First-principles data

α-aluminum(III) oxide, Na_Al, charge 0, spin 1, about C1 symmetry, nucleus: O with 4 Al at 1.87 to 2.03 Å, 2.18 Å from the atom with the most spin by hybrid DFT (HSE06) → ¹⁷O principal hyperfine coupling constant (smallest in magnitude) -1.91 MHz, oxygen-17 hyperfine interaction tensor eigenvalue with the middle absolute value -2.06 MHz, ¹⁷O HFC principal value A_ii (greatest in magnitude) -72.2 MHz, A_iso^core(¹⁷O) 19.5 MHz
zinc monoxide, Rh_Zn, charge +2, spin 1/2, about Cs symmetry, nucleus: O with 4 Zn at 1.94 to 1.98 Å, 4.95 Å from the atom with the most spin, mean of 2 alike by hybrid DFT (HSE06) → ¹⁷O principal hyperfine coupling constant (smallest in magnitude) -1.70 MHz, oxygen-17 hyperfine interaction tensor eigenvalue with the middle absolute value -1.71 MHz, ¹⁷O HFC principal value A_ii (greatest in magnitude) -5.74 MHz, A_iso^core(¹⁷O) 1.07 MHz